We ran DFT (r2SCAN) on an O atom (bonded to 1 In and 2 Ga; 3.05 Å from the defect) at an O vacancy (charge +2; the missing O was bonded to 1 In, 1 Ga and 2 Zn; nearest metals Ga at 2.0 Å, Zn at 2.1 Å, Zn at 2.2 Å, In at 2.4 Å and Ga at 3.5 Å) in amorphous InGaZnO4 (remark: such values missed their lab check; a learned potential made the glass) and found that its ¹⁷O quadrupolar coupling constant C_Q is 4.85 MHz and its quadrupolar asymmetry parameter η$_{Q}$ is 0.62.